Computed values

* α-Al2O3 [R-3c], interstitial C, net spin 0 μB at charge +4 and 1 μB at charge +3, in a metastable form at charge +3: r2SCAN meta-GGA (remark: the same atoms are lower as another defect; an unsure charge correction; one vibration describes it poorly; from an extrapolated curve; such values missed their lab check) HR factor, q = +3, starting at the q = +4 geometry 88
* H:Ge(100)-(2×1) with one Ge–H bond per dimer atom, ordered monolayer of the alkyne C20H38 (Ge-H* + R-C≡CH → Ge-CH=CHR*, R = octadecyl), coverage 3.13 molecules nm⁻², 1 per surface cell: r²SCAN+rVV10 on rev-vdW-DF2 geometries (remark: this kind of calculation missed its lab check; such changes were mostly too negative) ΔΦ (vacuum level shift, no band bending) -0.78 eV
* hydroxylated (-111)-oriented monoclinic HfO2 surface with 2.3 × 10¹⁴ terminal and 2.3 × 10¹⁴ bridging OH per cm², band of the O-H stretch of hydrogen-bonded OH bonded to two Hf (2 modes per cell) at the reacting site before the step O-H* + HfCl4 → O-HfCl3* + HCl, cell area 1.3 nm²: r²SCAN+rVV10 (remark: such values missed their lab check in r2SCAN+rVV10; rough for a hydrogen-bonded group) anharmonic wavenumber estimated from a Morse potential 2814 cm-1
* CuH* → Cu* + H* on Cu(111): harmonic transition-state theory on optB88-vdW//rev-vdW-DF2 (remark: the same calculation in rev-vdW-DF2 missed its lab check on barriers) log10(k_1/s⁻¹), forward step, T = 200 °C 12.1, log10(k_1/s⁻¹), forward step, T = 300 °C 12.1, log10(k_1/s⁻¹), forward step, T = 400 °C 12.1, log10 of the reverse rate coefficient in s⁻¹ per surface site at 300 °C, for unit coverages of the reacting species 10.3
* amorphous In-Zn oxide (In:Zn = 1:5), O atom (of a hydroxyl; neighbours Zn at 2.01 Å (which has 4 O), Zn at 2.03 Å (4 O), Zn at 2.10 Å (4 O); H at 0.977 Å; 0.98 Å from the defect) at interstitial H (charge -1; as a hydroxyl; nearest metals In at 2.3 Å, Zn at 2.4 Å, Zn at 2.5 Å, Zn at 2.5 Å and Zn at 2.6 Å): HSE06 ΔSCF on r²SCAN geometries (remark: a learned potential made the glass; metals trap two of the electrons, and in HSE06 such forms are almost never as stable as charge +1; without the cell's charged background, about 0.2 eV higher per unit of positive charge) O 1s core-level binding energy shift relative to the O average in the defect-free film 1.49 eV
* gaseous SiH3(OSiMe3), name: (trimethylsiloxy)silane: binary-encounter-Bethe (BEB) theory on Hartree-Fock orbitals with an ωB97M-V threshold (remark: not checked against measurements) k_ion (Maxwellian electrons, k_BT = 2 eV) 2.9e-16 m³/s, k_ion (Maxwellian electrons, k_BT = 3 eV) 2.7e-15 m³/s, k_ion (Maxwellian electrons, k_BT = 5 eV) 2e-14 m³/s, k_ion (Maxwellian electrons, k_BT = 10 eV) 1.1e-13 m³/s
* low quartz (silicon dioxide), complex of Si-site B and Si-site P (B_Si–P_Si), charge -1, spin 1/2, about C1 symmetry, nucleus: P with 4 O at 1.60 to 1.75 Å, part of the defect and with the most spin: PBEsol on HSE06 geometries (remark: this charge is never the stable one) net unpaired spin inside the atomic Voronoi polyhedron 0.480 electrons
* La-doped wurtzite GaN with La on 16.7% of cation sites, (0001) layer under equibiaxial strain of +2%, one Ga40La8N48 special quasi-random cell, domain-wall-free polarity inversion through the h-BN-like layered structure: r²SCAN+rVV10 (remark: not checked against measurements) ferroelectric switching barrier 392.7 meV per formula unit, ΔE(reversed − initial), same dopant site occupancy 7.3 meV per formula unit, spontaneous polarization P_s (half the switched charge along c) 112.5 μC/cm2
* ZrNbP [#62], at the r2SCAN equilibrium geometry, lattice constants ordered b < a < c: HSE06 hybrid DFT Sharvin conductance per unit area through the (111) plane 0.341 ×10¹⁵ S/m²
* Hf2Hg [#139], r2SCAN-relaxed structure: HSE06 + Boltzmann transport with a constant mean free path (remark: the same calculation in r2SCAN missed its lab check; the lattice has imaginary phonons at 295 K in one or more functionals; the mean Hall coefficient's sign depends on the scattering that is assumed) ordinary Hall effect (OHE) coefficient in a weak a-axis magnetic field at 295 K (negative for electrons) 0.251 ×10⁻¹⁰ m³/C, low-field ordinary Hall coefficient R_H at 295 K for B ∥ c 0.544 ×10⁻¹⁰ m³/C, orientationally averaged weak-field ordinary Hall coefficient at 295 K 0.349 ×10⁻¹⁰ m³/C
* CoSi(100), Co/Si-terminated: cyclo[CH(SiI3)CHCHCHCH]* → cyclo[CH(SiI2)CHCHCHCH]* + I*: harmonic transition-state theory on RPBE//rev-vdW-DF2 (remark: a bond is so stretched that an adsorbate may be little more than its pieces; the barrier may be too low, as DFT didn't follow the whole path) log10 of the reverse rate coefficient in s⁻¹ per surface site at 300 °C, for unit coverages of the reacting species -3.2
* rhombohedral barium titanium oxide, Cl at an interstitial site (Cl_i): r2SCAN meta-GGA (remark: this charge state isn't settled) r_min(Cl–O), charge state q = +4 1.82 angstrom
* reduced-density amorphous InGaZnO4 (ρ = 5.53 g cm⁻³), O atom (neighbours Zn at 2.01 Å (which has 5 O), Zn at 2.05 Å (4 O), In at 2.16 Å (5 O), In at 2.16 Å (4 O); 3.52 Å from the defect) at an O vacancy (charge +1; the missing O was bonded to 3 In and 1 Zn; nearest metals In at 1.9 Å, Zn at 2.2 Å, In at 2.5 Å, In at 2.8 Å and In at 2.9 Å): HSE06 on r²SCAN geometries (remark: a learned potential made the glass; this form is never the stable one in HSE06) s-orbital spin population in the atom's PAW sphere 0.011 electrons, p component of the local spin magnetization in the PAW sphere 0.067 electrons
* θ-tantalum mononitride: r²SCAN + Boltzmann transport with electron-phonon scattering (remark: this method missed its lab check on Hall coefficients for a constant mean free path; its Fermi surface is small, so slight doping could change this greatly) ordinary Hall effect (OHE) coefficient in a weak a-axis magnetic field at 295 K (negative for electrons) 488 ×10⁻¹⁰ m³/C, low-field ordinary Hall coefficient R_H at 295 K for B ∥ c 436 ×10⁻¹⁰ m³/C, orientationally averaged weak-field ordinary Hall coefficient at 295 K 471 ×10⁻¹⁰ m³/C, 295 K Hall mobility calculated from directional means (phonon scattering only) 1500 cm²/(V s)
* gas-phase reaction SnF4 + NH3 → SnF3(NH2) + HF: r²SCAN-D4//PBE0-D3(BJ) (remark: not checked against measurements) ΔH(298 K) of reaction 28.8 kJ/mol
* AlN(10-10), with one NH2 on each top Al and one H on each top N, band of the bend of NH bonded to three Al (the lower in wavenumber of 2 such; 2 modes per cell) at the reacting site before the step N-H* + HfCl4 → N-HfCl3* + HCl, 0.9 nm² cell: rev-vdW-DF2 (remark: not checked against measurements) out-of-plane IR intensity per cell 0.8 km/mol
* a-Si3N4 with an areal density of 4.3 per nm² for NH2 and 4.3 per nm² for NH, bis(acetylacetonato)dioxomolybdenum adsorbed on a full inhibitor layer of acetic acid (bound by AcOH + NH2* → C2H3O2* + NH3; 4.3 per nm²), 1.16 nm² supercell: r²SCAN+rVV10 (remark: not checked against measurements; one patch of a glass that a learned potential made; the slab has a lower form) molecular E_ads, negative for exothermic adsorption -1.04 eV
* t-Hf0.5Zr0.5O2 (P42/nmc), epitaxial constraint: polar phase (111), biaxial strain -3%, orientation of lowest energy for this phase, 1 SQS, Hf16Zr16O64: r²SCAN+rVV10 (remark: the tetragonal cell is distorted, and is tetragonal only on average) average Bader charge per Hf atom 2.72 e, average Bader charge per Zr atom 2.68 e, average Bader charge per O atom -1.35 e
* gas-phase ion-pair formation e⁻ + Zn(OiPr) → Zn⁺ + OiPr⁻ + e⁻: ωB97M-V//ωB97X-D3(BJ) (remark: not checked against measurements) thermochemical threshold at 0 K 8.90 eV
* O2 adsorbed on the clean MgO(100) surface, molecular adsorption, coverage 0.71 nm⁻²: r²SCAN+rVV10 (remark: not checked against measurements) electronic adsorption energy ΔE_ads, exothermic negative -0.16 eV
* B2 LuZn [Pm-3m], r2SCAN structure: r²SCAN with spin–orbit coupling product of bulk resistivity and electron mean free path, ρ₀λ, for constant mean free path 11.3 ×10⁻¹⁶ Ω m²
* the reaction CH2CH* → C2H2* + H* on Si-terminated NbSi2(10-12): rev-vdW-DF2 (remark: this method missed its lab check; the barrier may be far too high, as the path may not begin at the reactant's lowest pose) activation energy (E_a) relative to the adsorbed reactant state 0.64 eV
* aqueous conversion of [Pb(C3H4N2)(OH)(H2O)2]⁺ (distorted seesaw, singlet, ligand bound by 1 ring N, protonated at ring N) to [Pb(C3H4N2)(OH)]⁺ (bent, singlet, ligand bound by 1 ring N, protonated at ring N), balanced by liquid water; ligand, in any protonation state: pyrazole: PBE0-D3(BJ)/SMD//B3LYP-D4 with no outer waters (remark: not checked against measurements) ΔG°(25 °C) 6.5 kJ/mol
* pair of neutral H and Hg atoms in vacuum, lowest unrestricted SCF solution located: scalar-relativistic r²SCAN 2M_S at R = 0.7 Å 1, 2M_S at R = 0.8 Å 1, 2M_S at R = 0.9 Å 1, 2M_S at R = 1 Å 1, 2M_S at R = 1.1 Å 1, 2M_S at R = 1.2 Å 1
* clean (110) surface of tungsten, C atom (in C2H5; bonded to 2 H and C, and to 3 W of the surface; one of 2 alike) of reacted AlEt3 (split into C2H5Al (on W) and 2 × C2H5 (on W)), θ = 0.88 nm⁻²: PBEsol ΔSCF on r²SCAN+rVV10 geometries (remark: its lab check passed, but had no case like this; other products may be lower) C 1s BE (vs. E_F, one-point calibration to experiment) 285.09 eV
* gas-phase reaction Rh(allyl)(CO)2 → Rh(allyl)(CO) + CO: PBE0-D3(BJ) (remark: not checked against measurements) bond dissociation enthalpy at 298 K 199.1 kJ/mol, entropy change of the reaction at 298 K and 1 bar 156 J/(mol K)
* Ru(0001) with one hcp-bound O atom per four top-layer Ru atoms (2×2 periodicity), surface Ru atom (bonded to O and 9 Ru, and to Cl of the adsorbate; 1.1 Å below the adsorbate-free surface's top heavy atom; one of 2 alike) beside intact adsorbed HfCl4, θ = 0.99 nm⁻²: r²SCAN ΔSCF on r²SCAN+rVV10 geometries (remark: its lab check passed, but had no case like this) Ru 3d5/2 BE (vs. E_F, one-point calibration to experiment) 280.06 eV, ruthenium 3d5/2 core-electron binding energy shift (ΔCEBE) from the same level in the substrate 0.06 eV, Ru 3d5/2 XPS shift due to initial-state effects, measured from the substrate's own peak 0.17 eV, ΔBE_final(Ru 3d5/2) vs. substrate peak -0.11 eV
* CoSi2(110), Co/Si-terminated: cyclo[CH2CH2CH2CH2CH]* → cyclo[CH2CH2CH2CHCH]* + H*: harmonic transition-state theory on r²SCAN+rVV10//rev-vdW-DF2 (remark: the same calculation in rev-vdW-DF2 missed its lab check on barriers) log10(k_1/s⁻¹), forward step, T = 200 °C 8.2, log10(k_1/s⁻¹), forward step, T = 300 °C 9.1, log10(k_1/s⁻¹), forward step, T = 400 °C 9.7, log10 of the reverse rate coefficient in s⁻¹ per surface site at 300 °C, for unit coverages of the reacting species 6.6
* hexagonal lanthanum(III) oxide, O-site Si (Si_O), 2d site (4 La, 3 O neighbours, ⟨d⟩ = 2.60 Å): HSE06 hybrid DFT r_min(Si–La), charge state q = -2 2.68 angstrom, Si off-site displacement, q = -2 0.37 angstrom
* the aqueous equilibrium [Ru(H2O)6]³⁺ + C2H4NO2⁻ ⇌ [Ru(C2H4NO2)(H2O)4]²⁺ + 2 H2O, ligand, in any protonation state: acetohydroxamate: ωB97M-V/SMD//B3LYP-D4 with 12 explicit outer waters (remark: this method missed its lab check; the method's mean absolute error on like measurements is 1.8 log units) log10 K_assoc at T = 25 °C 13.6, standard reaction Gibbs energy at 25 °C -77.7 kJ/mol
* bare Si(100), with buckled dimers (p(2×2)), recoil ejection of Si from the surface, kick along the outward normal to the Si atom, which has 4 Si-Si bonds to the surface and lies 1.46 Å below the highest atom, 1.18 nm² cell at 0 K, one trajectory after a recoil of 10.49 eV: r²SCAN molecular dynamics upward displacement of the Si atom at 6.46 fs 0.54 angstrom, upward displacement of the Si atom at 13.54 fs 1.07 angstrom, upward displacement of the Si atom at 20.03 fs 1.51 angstrom, upward displacement of the Si atom at 28.39 fs 2.02 angstrom, upward displacement of the Si atom at 37.37 fs 2.53 angstrom, upward displacement of the Si atom at 47.3 fs 3.04 angstrom
* 3C-silicon carbide, C-site Cd (Cd_C), +1 charge state with 3 unpaired e⁻: r²SCAN + T-matrix (remark: not checked against measurements; the defect's scattering is probably a little low; a weak resonance can come from the cell's size; leaves out scattering by the defect's spin or reorientation) frequency of resonant phonon scattering 2.8 THz